Computed values

Crystal, System, Functional, Vertical ionization energy [eV]
gaseous SeHMe, name: hydrido(methyl)selenium, PBE0-D3(BJ)//ωB97X-D3(BJ), 8.90